{"formula": "benzotriazole adsorbed on 4H-SiC(0001), with one OH on each top Si atom", "case": "adsorbed as the whole molecule, 1.02 per square nanometre", "xc": "RPBE-D3//r2SCAN+rVV10", "remark": "not checked against measurements; an idealized termination", "adsorbate binding energy Eb (more negative = stronger binding) [eV]": -0.59}
{"formula": "Ta2O5 in non-crystalline form", "case": "reaction Ta-O + HF → Ta-F + H-O of one molecule with one Ta-O bond, single 2.06 Å bond picked for low TS energy, attacked Ta 5-fold coordinated by O, leaving O 2-fold coordinated by Ta, bond angle at that O 139°", "xc": "rev-vdW-DF2 on r2SCAN+rVV10 geometries", "remark": "not checked against measurements; a learned potential made the glass; other bonds change too; the search is unsure in glasses with a metal", "encounter complex energy relative to the infinitely separated molecule and glass [eV]": -0.28}
{"formula": "VSi2", "sg": "P6222", "case": "interstitial V", "xc": "RPBE + defect scattering theory", "remark": "not checked against measurements; only the initial slope, as a whole at.% may add far less; a host atom left its site as it relaxed", "orientationally averaged specific residual resistivity (dilute limit) [μΩ cm per at.%]": 71.8}
{"formula": "NiSi2/Al0.75Y0.25N/NiSi2 stack in short circuit ((0001)-oriented wurtzite film, Si-terminated (111) electrodes)", "case": "8 cation planes thick, ordered alloy with zigzag chains of the rarer cation, fluorite-type NiSi2 strained to fit the film, abrupt single-domain model", "xc": "r2SCAN+rVV10", "remark": "not checked against measurements", "Ez in the film (+z along the out-of-plane polarization) [MV/cm]": -2.0}
{"formula": "MoOCl2* → MoCl2* + O* on the Si-terminated tetragonal MoSi2(112) surface", "xc": "harmonic transition-state theory on RPBE//rev-vdW-DF2", "log10 of the forward rate constant in s⁻¹ at 200 °C": 9.9, "log10 of the forward rate constant in s⁻¹ at 300 °C": 10.3, "log10 of the forward rate constant in s⁻¹ at 400 °C": 10.7, "log10 of the reverse rate constant in s⁻¹ at 300 °C, per site at unit coverages": 4.3}
{"formula": "indium zinc oxide (amorphous, 1 In per 1 Zn)", "case": "In atom (neighbours O at 1.99, 2.02, 2.09 and 2.16 Å; nearest metal In at 3.04 Å; 2.07 Å from the defect) at an O vacancy (charge +2; the missing O was bonded to 4 In; nearest metals In at 2.1 Å, In at 2.3 Å, In at 2.3 Å, In at 2.6 Å and Zn at 3.0 Å)", "xc": "DFT (r2SCAN)", "remark": "such values missed their lab check, which had only other elements; a learned potential made the glass", "¹¹⁵In nuclear quadrupole coupling constant (C_Q) [MHz]": -397, "EFG asymmetry parameter η": 0.38}
{"formula": "amorphous TiO2 surface bearing 4.1 OH groups per nm²", "case": "reaction [C6H6N]* + MoCl5 → Cl* + [C6H6N]MoCl4 at a full inhibitor layer of aniline (bound by aniline + OH* → C6H6N* + H2O; 2.7 per nm²), supercell area 1.46 nm², p_gas = 10 Pa", "xc": "transition-state theory on optB88-vdW//r2SCAN+rVV10", "remark": "not checked against measurements; from a constrained structure, not a true saddle; in the adsorbed product the ligand only bridges to the surface; one patch of a glass that a learned potential made; the products lie above the transition state; with estimated vibrations", "log10 of the back-reaction rate constant in s⁻¹ at 400 °C": 11.7}
{"formula": "diamond cubic Si", "sg": "Fd-3m", "case": "vacancy of Si next to interstitial Li, net spin 2 μB at charge +1 and 3 μB at charge 0", "xc": "DD-r2SCAN", "remark": "the spin is unsure; such values missed their lab check", "Franck–Condon shift dFC in charge state +1, from the geometry of charge state 0 [eV]": 0.13, "Huang-Rhys parameter for charge state +1, from the relaxed geometry of charge state 0": 6.7, "accepting-mode phonon energy ħΩ for charge state +1, along the +1/0 configuration coordinate [meV]": 19, "Franck–Condon shift dFC in charge state 0, from the geometry of charge state +1 [eV]": 0.16, "Huang-Rhys parameter for charge state 0, from the relaxed geometry of charge state +1": 5.9, "accepting-mode phonon energy ħΩ for charge state 0, along the +1/0 configuration coordinate [meV]": 27}
{"formula": "Σ9 (111)/(-1-15)[1-10] asymmetric tilt grain boundary in bcc W", "xc": "DFT (PBEsol)", "remark": "the same calculation in r2SCAN missed its lab check", "grain-boundary energy, γGB [J/m2]": 2.806}
{"formula": "B at the coincidence interface of Rh(111) with bcc Ta(110)", "case": "1 solute per 0.75 nm², 6:5 surface unit cell match, twist angle 19.5°, Ta strain -0.4% and -2.4%", "xc": "RPBE", "remark": "not checked against measurements; an idealized interface, with no sites tried inside the Ta", "minimum segregation energy over all sites, relative to an interstitial site in bulk Rh (negative if bound) [eV]": -0.25}
{"formula": "gas-phase reaction Co(EtCp)2 → Co + [CH3][CH2][C]1[CH][CH][CH][CH]1[CH]1[CH][CH][CH][C]1[CH2][CH3]", "xc": "r2SCAN+rVV10//PBE0-D3(BJ)", "remark": "the same calculation in ωB97M-V missed its lab check on main-group barriers; the saddle lies below the separated products; a ground state's spin is unsure; a bond opens before this saddle, over an unknown barrier; the products need a change of spin", "enthalpy of activation at 298 K for a single step [kJ mol⁻¹]": 267.5}
{"formula": "gas-phase ion-pair formation e⁻ + HfCp2F → HfCp2⁺ + F⁻ + e⁻", "xc": "PBE0-D3(BJ)//ωB97X-D3(BJ)", "remark": "not checked against measurements", "thermochemical threshold at 0 K [eV]": 8.74}
{"formula": "ZnO (P63mc) with Al on 6.25% of the Zn sites (2.6×10²¹ cm⁻³)", "case": "periodic array of neutral dopants, at the undoped r2SCAN lattice, no spin-orbit coupling", "xc": "LAK on r2SCAN geometries", "remark": "the same calculation in HSE06 missed its lab check", "absorption-edge blueshift of the pristine host in the rigid-band approximation (RBA) at equivalent electron doping [eV]": 1.965, "optical mass for the same number of electrons added to the frozen bands of the undoped host [m₀]": 0.579, "unscreened plasma energy of the undoped host in the rigid-band approximation at the same electron concentration [eV]": 2.51}
{"formula": "reconstructed hydroxylated hexagonal La2O3(0001) (OH-terminated) with 7.5 OH/nm² replaced by Br", "case": "reaction OH(surface) + HBr(g) → Br(surface) + H2O(g), 1.20 nm² slab cell", "xc": "RPBE//r2SCAN+rVV10", "remark": "not checked against measurements; a rebuilt layer, which a real surface needn't reach", "mean differential reaction energy over the range from zero to this coverage [eV]": -0.96, "average reaction energy from 5.0 per nm² to this coverage [eV]": -1.52}
{"formula": "ZnGaInO4", "sg": "#10", "case": "complex formed by an indium-site vacancy and an oxygen-site vacancy (VIn–VO), in the cation-ordered cell, at the In site with 6 O nearest neighbours (average bond 2.19 Å) and the O site with 3 In and 1 Zn nearest neighbours (average bond 2.12 Å), spin moment 1 μB for charge +2 and 2 μB for charge +1, with the charge-+2 state metastable", "xc": "hybrid DFT (HSE06)", "remark": "may be a broken-symmetry spin state; one charge is never the lowest (negative U); one charge would lose its carrier to a band", "(2+/1+) double donor level above the valence band [eV]": -0.09, "(2+/1+) double donor level below the conduction band [eV]": 3.11}
{"formula": "ferroelectric orthorhombic (Pca2_1) ZrO2 with 3.12% uncompensated oxygen vacancies (per O site)", "case": "(001) layer strained 0% along both in-plane axes, Zr32O62 cell, single ferroelectric domain, long axis labeled 1, polarized along axis 3 relative to the fluorite structure", "xc": "DFT (PBEsol)", "remark": "not checked against measurements", "d33,f (clamped film, out-of-plane) [pm/V]": -5.93}